DFT results

The etch step (*O)SiF3 + HF(g) → *OH + SiF4(g) (HF breaking the last Si-O back bond; once the site has reacted with 2 HF) on α-cristobalite SiO2(101) with 4.9 NH2 per nm² (1.63 nm² cell) was studied in HSE06-D3(BJ)//r2SCAN+rVV10 (remark: not checked against measurements; a better way to the gas may need less; the surface is metastable, as it has a lower form), where its E$_{des}$ of the gaseous product equals 0.45 eV.